DFT results

GaIn2AlAs2Sb2 (Pmm2, orthorhombic) was studied in PBEsol, where its Γ-point frequency of the computational cell's topmost phonon branch equals 316.7 cm-1 and its energy of mixing ΔE_mix (reference states: In3GaAs2Sb2 and Al3GaAs2Sb2, both in space group Pmm2) equals 5.374 meV per atom. Ti2PbBaO6 (Imm2, orthorhombic) was studied in SevenNet-l3i5 (machine-learned potential), where its Γ-point frequency of the computational cell's topmost phonon branch equals 757.1 cm-1.